{"compound": "orthorhombic Ag3Sn(100)/D0a Cu3Al(001)", "method": "r2SCAN+rVV10", "W_sep [J/m²]": 2.24, "smallest cross-interface atomic separation [Å]": 2.57, "contact potential across the interface [eV]": -0.31}
{"compound": "Er3Si5 on Si(110), with segregated N", "method": "r2SCAN with HSE06 band edges", "remark": "this method failed its lab check; 4f levels left out", "ΦBn [eV]": 0.47, "ΦBp [eV]": 0.65}
{"compound": "Te substituting for Si at the MoSi2(110)/Si(111) interface", "system": "1.95 x 10^14 cm^-2", "method": "r2SCAN meta-GGA", "remark": "a lone dopant may differ; an idealized interface; this method failed its lab check", "barrier height for electrons (ΦB,n) [eV]": 0.20, "φB,p [eV]": 0.58}
{"compound": "NiSb2/6H-SiC(0001) contact", "method": "r2SCAN meta-GGA", "interfacial energy σ [J/m²]": 1.78}
{"compound": "Al in place of Si at the interface of Y3Si5(0001) on Si(111)", "system": "0.65×10¹⁴ per cm²", "method": "r2SCAN meta-GGA", "remark": "the reference site may not be converged; an idealized interface; this method failed its lab check", "dopant segregation energy (interface minus Si bulk) [eV]": -0.82, "interfacial segregation energy relative to bulk Y3Si5 [eV]": 0.01}
{"compound": "tetragonal MoSi2(110)/InSe(0001) (P-6m2)", "method": "r2SCAN+rVV10", "remark": "this method failed a lab check: work of separation", "W_sep [J/m²]": 0.60}
{"compound": "Sn substituting for Si at the CoSi2(001)/Si(001) interface with a half monolayer of Co", "system": "1.69 x 10^14 cm^-2", "method": "HSE06 hybrid DFT", "remark": "an idealized interface; the same calculation in r2SCAN failed its lab check", "change in electron barrier height upon doping [eV]": -0.04}
{"compound": "a-Al2O3 with a crystalline IrNi overlayer, with 2 O/nm² at the interface", "method": "r2SCAN meta-GGA", "remark": "a learned potential made the glass; this method failed its lab check", "WF_eff [eV]": 5.336}
{"compound": "hexagonal PdTe(10-10)/chalcopyrite CuBS2(110)", "method": "r2SCAN+rVV10", "smallest cross-interface atomic separation [Å]": 2.63, "interfacial dipole shift [eV]": 0.17}
{"compound": "hexagonal InN(10-10)/rhombohedral CaPtF6(01-12)", "method": "r2SCAN+rVV10", "W_sep [J/m²]": 1.00, "smallest cross-interface atomic separation [Å]": 2.20, "interfacial dipole shift [eV]": -0.44}
{"compound": "cubic Li2S(110) on a tetragonal BaSrTi2O6(100) [perovskite (110)] substrate", "method": "r2SCAN+rVV10 with HSE06 band edges", "Ev(Li2S) - Ev(BaSrTi2O6) [eV]": 1.93, "Ec(Li2S) - Ec(BaSrTi2O6) [eV]": 2.95}
{"compound": "fcc Cu(100)/tetragonal NiF2(100)", "method": "r2SCAN+rVV10", "remark": "this method failed a lab check: work of separation", "W_sep [J/m²]": 0.82}
{"compound": "cubic NbN(100)/cubic BeS(100) Schottky contact", "method": "r2SCAN+rVV10 with HSE06 band edges", "remark": "this method failed a lab check: a barrier's change between two metals on one substrate", "ΦBn [eV]": 1.60, "ΦBp [eV]": 2.48}
{"compound": "interface of Hg0.375Zn0.625Se with Hg0.375Mg0.625S0.625Se0.375 on a (001) Hg0.5625Mg0.4375S substrate", "method": "HSE06+SOC", "Ec(Hg0.375Mg0.625S0.625Se0.375) - Ec(Hg0.375Zn0.625Se) [eV]": 0.266, "Ev(Hg0.375Zn0.625Se) - Ev(Hg0.375Mg0.625S0.625Se0.375) [eV]": 0.702, "computed energy gap of Hg0.375Zn0.625Se [eV]": 1.125, "computed energy gap of Hg0.375Mg0.625S0.625Se0.375 [eV]": 2.094}
{"compound": "TiN/InGaAs2(110) contact", "method": "r2SCAN meta-GGA", "interfacial energy σ [J/m²]": 1.87}
{"compound": "monoclinic ZnAs2(010) on a cubic GaN(110) substrate", "method": "r2SCAN+rVV10 with HSE06 band edges", "Ev(ZnAs2) - Ev(GaN) [eV]": 1.57, "Ec(ZnAs2) - Ec(GaN) [eV]": -0.56}
{"compound": "cubic HfN(100)/polar orthorhombic ZrO2(100) Schottky contact", "method": "r2SCAN+rVV10 with HSE06 band edges", "remark": "this method failed a lab check: a barrier's change between two metals on one substrate", "ΦBn [eV]": 0.92, "ΦBp [eV]": 4.58}
{"compound": "largely disordered HfNi on amorphous Al2O3 with 2 O/nm² between them", "method": "r2SCAN with HSE06 band edges", "remark": "a learned potential made the glass; doubtful", "ΦBp [eV]": 4.567}
{"compound": "C substituting for As or P at the In0.5Ga0.5As/InP(001) interface", "system": "1.43 x 10^14 cm^-2", "method": "r2SCAN meta-GGA", "site energy when replacing phosphorus in the interior of InP, with the main interface site taken as zero [eV]": 0.22, "energy change on moving the dopant from the main interface site to the P site in the sixth atomic layer on the InP side [eV]": 0.20, "energy with respect to the main interfacial site when substituting for phosphorus in the fourth atomic layer of InP [eV]": 0.16, "energy at the P site in the second atomic layer of InP relative to the main interface site [eV]": 0.10, "energy with respect to the main interfacial site when replacing arsenic in the first atomic layer of In0.5Ga0.5As [eV]": 0.00, "site energy when replacing arsenic in the interior of In0.5Ga0.5As, with the main interface site taken as zero [eV]": -0.08}
{"compound": "crystalline AuTa on amorphous ZrO2 with 7 O/nm² between them", "method": "r2SCAN meta-GGA", "remark": "a learned potential made the glass", "separated-electrode WF [eV]": 5.423, "W_sep (unrelaxed) [J/m²]": 3.526}
{"compound": "Ni(111)/zircon-structured YPO4(100) interface", "method": "r2SCAN+rVV10 with HSE06 band edges", "ΦBn [eV]": 3.73}
{"compound": "interface of AlAs with GaAs0.9375Sb0.0625 on a (001) AlAs substrate", "method": "HSE06+SOC", "Ec(GaAs0.9375Sb0.0625) - Ec(AlAs) [eV]": -0.179, "Ev(AlAs) - Ev(GaAs0.9375Sb0.0625) [eV]": -0.696, "computed energy gap of AlAs [eV]": 1.992, "computed energy gap of GaAs0.9375Sb0.0625 [eV]": 1.117}
{"compound": "trigonal SrZn2As2(0001) on a trigonal HfS2(0001) substrate", "method": "r2SCAN+rVV10 with HSE06 band edges", "Ev(SrZn2As2) - Ev(HfS2) [eV]": 1.57, "Ec(SrZn2As2) - Ec(HfS2) [eV]": 0.82}
{"compound": "cubic CuI(100) on a cubic ZnTe(100) substrate, coincidence cell 2", "method": "r2SCAN+rVV10", "remark": "not checked against measurements", "Ev(CuI) - Ev(ZnTe) [eV]": 0.80, "Ec(CuI) - Ec(ZnTe) [eV]": 0.75}